Simulation summary

compound & space group & method & result \\
\hline
Mg5MnSe6 & C2/m & r2SCAN meta-GGA & manganese 3d occupation number per atom 5.3; DOS-weighted average of E − E_VBM over occupied Mn 3d states -2.76 eV; selenium 4p occupation number per atom 5.4; DOS-weighted average of E − E_VBM over occupied Se 4p states -2.50 eV \\
Au3Pd4Fe & No. 123 & r2SCAN meta-GGA & (ρλ)_max (worst transport axis) 18.9 ×10⁻¹⁶ Ω m²; degree of transport spin polarisation 57 % \\
TaBaNa5P4 & No. 9 & r2SCAN+rVV10 & NN Ta–P separation 2.38 Å; NN Na–P separation 2.83 Å; NN Ba–P separation 3.09 Å \\
silver(I) chromate & No. 227 & r2SCAN meta-GGA & NN Cr–O separation 1.66 Å; NN Ag–O separation 2.43 Å \\
Re2Pm5O12 & No. 12 & r2SCAN meta-GGA & conduction-band density-of-states effective mass 6.4 m0; conduction band effective density of states N_c at 300 K 4.1e+20 per cm³; energy separation to the next conduction band of the same spin 0.56 eV; effective mass of holes 5.0 m0; m*_DOS,h 5.2 m0; VB effective density of states at 300 K 3e+20 per cm³ \\
Ce3LaK4S8 & No. 166 & r2SCAN+rVV10 & cerium 4f occupation number per atom 1.2; DOS-weighted average of E − E_VBM over occupied Ce 4f states -0.31 eV; sulfur 3p occupation number per atom 4.8; DOS-weighted average of E − E_VBM over occupied S 3p states -3.02 eV \\
SnAu6Ba12 & No. 204 & r2SCAN meta-GGA & bulk elastic modulus 18 GPa \\
NiYSrO4 & No. 107 & r2SCAN+U & slope of ln(magnetic moment) vs. ln(volume) 1.22; bulk modulus (K) 153 GPa \\
Al2Y3Ge2 & No. 71 & r2SCAN meta-GGA & absolute value of eQV_zz/h at the germanium nucleus 22.0 MHz; highest NQR transition frequency for Ge 3.60 MHz \\
AgY2Si2 & No. 127 & r2SCAN meta-GGA & unscreened free-carrier plasma energy ħω_p 3.60 eV; smallest principal Drude plasma energy ħω_p 3.29 eV; lowest plasmon energy 14.70 eV; α_s (opaque sample) 52 %; T_vis of a 10 nm film 32 %; spectral width of the indefinite-permittivity range 0.00 eV \\
Pd3Mg & No. 139 & r2SCAN meta-GGA & shear elastic modulus 46.8 GPa; Young's modulus 126 GPa; Poisson ratio (ν) 0.35; volumetric mass density 9.36 g cm⁻³; bulk modulus (K) 143 GPa; universal anisotropic index 1.6 \\
VZrP & No. 62 & r2SCAN meta-GGA & ε″ (interband, 3 eV) 17; ε″ (interband, 5 eV) 11 \\